Calculated properties

crystal	symmetry	case	theory	remark	result
a-ZrO<sub>2</sub>/a-Al<sub>2</sub>O<sub>3</sub> stack	-	O atom (bonded to 3 Al at 1.76 to 1.90 Å; 2.8 Å from the defect's centre; 2.7 Å into the amorphous Al2O3 from the interface) at an O vacancy (charge +2; 4.2 Å into the amorphous Al2O3 from the interface) in a stack	r2SCAN ΔSCF on HSE06 geometries	atoms' shifts narrowly missed their lab check; one small model of the interface; includes a wider rearrangement of the stack; includes this model's interface dipole	core-level shift (CLS) of O 1s from its mean binding energy inside the pristine (defect-free) amorphous ZrO<sub>2</sub> 1.77 eV
the reaction Al(N(CH3)2)3I* → Al(N(CH3)2)3* + I* on Al/Cu-terminated θ-CuAl2(101)	-	-	RPBE//rev-vdW-DF2	-	E<sub>a</sub> from the adsorbed reactant 0.39 eV
clean GaAs(111)A-2×2	-	reaction GaCl3(g) → GaCl2* + Cl* (dissociative adsorption; GaCl2 goes to the As atom and Cl to the Ga atom) at two bonded surface atoms (bare Ga and bare As), 1.66 nm² cell	r2SCAN+rVV10	-	ZPE contribution to the surface reaction barrier E<sub>a</sub>, referenced to the adsorbed reactant -0.01 eV; zero-point energy correction to the transition-state energy relative to the separated reactants 0.02 eV; ZPE correction to the adsorption energy of the unreacted adsorbed state 0.02 eV
encounter complex for gas-phase conversion of RuH<sub>2</sub>Cl<sub>2</sub> and SiH<sub>4</sub> into RuH<sub>3</sub>Cl and SiH<sub>3</sub>Cl by ligand exchange	-	total spin 1	PW6B95-D3(BJ)//ωB97X-D3(BJ)	not checked against measurements	298 K enthalpy referenced to the isolated reactants -24.8 kJ mol⁻¹
gas-phase dissociative ionization e⁻ + VH(OEt)3 → V(OEt)3⁺ + H + 2 e⁻	-	-	ωB97M-V//ωB97X-D3(BJ)	not checked against measurements	thermochemical threshold E<sub>th</sub>(0 K) 8.71 eV
MoCl5 adsorbed on bare θ-TaN(0001), ending in Ta	-	coverage 1.12 per nm², reacted: split into MoCl2 (on Ta) and 3 × Cl (on Ta), 3 Mo-Cl bonds opened	r2SCAN+rVV10	this method missed its lab check; the surface is metastable, as it has a lower form	reactive adsorption energy E<sub>ads</sub> vs. gas-phase adsorbate (more negative = stronger binding) -10.74 eV
gaseous SiMe2Ph	-	name: dimethyl(phenyl)silicon	CCSD(T)//ωB97X-D3(BJ)	not checked against measurements	vertical IP 6.87 eV; adiabatic ionisation potential (AIP) 5.94 eV; electron affinity (vertical) 0.68 eV; EA_adiab 1.21 eV; E(neutral) − E(anion) at the anion's equilibrium geometry 1.70 eV
CaO	Fm-3m	tensile loading in the [100] direction, uniaxial stress state	GGA-PBEsol	-	Cauchy stress at 1% tensile strain 1.92 GPa; Cauchy stress at 2.5% tensile strain 4.36 GPa; Cauchy stress at 5% tensile strain 7.48 GPa; Cauchy stress at 7.5% tensile strain 9.64 GPa
Mo(110) with half a monolayer of O adsorbed at three-fold hollows in a (2×1) pattern	-	F atom (in C5HF6O2; bonded to C; one of 6 alike) of reacted hexafluoroacetylacetone (enol) (split into C5HF6O2 (on Mo) and H (on O)), θ = 0.89 nm⁻²	PBEsol ΔSCF on r2SCAN+rVV10 geometries	not checked against measurements; other products may be lower	core-level F 1s binding-energy shift (relative to F bonded to C in gaseous Hhfac, a mean over 6 such atoms, after adding the adsorbate-free surface's work function) -2.37 eV
gas-phase formation of Ti(OH)<sub>3</sub>Cl and HCl from Ti(OH)<sub>2</sub>Cl<sub>2</sub> and H<sub>2</sub>O by protonolysis	-	-	r2SCAN-D4//ωB97X-D3(BJ)	the same calculation in ωB97M-V missed its lab check on transition metals' reaction enthalpies	enthalpy change from reactants to products at 298 K 22.2 kJ mol⁻¹
α-Al<sub>2</sub>O<sub>3</sub>	-	aluminum-site calcium complexed with aluminum-site carbon, charge -1, spin 1/2, about C1 symmetry, nucleus: Ca with 6 O at 2.06 to 2.37 Å, part of the defect, 3.18 Å from the atom with the most spin	r2SCAN on HSE06 geometries	-	⁴³Ca quadrupolar coupling constant C<sub>Q</sub> -4.31 MHz; integrated spin magnetization in the atom's Voronoi volume 0.003 electrons
surface reaction HCOOH(ads) + F(ads) → HCOO(ads) + HF(ads) on Ru(0001) bearing 11.8 preadsorbed F per nm²	-	supercell area of 1.02 nm²	harmonic transition-state theory on rev-vdW-DF2	this method missed its lab check on clean surfaces' barriers; an adsorbed state may be short-lived; only an estimate, as no saddle converged	log10 of the reverse rate constant in s⁻¹ at 300 °C, per site at unit coverages 3.2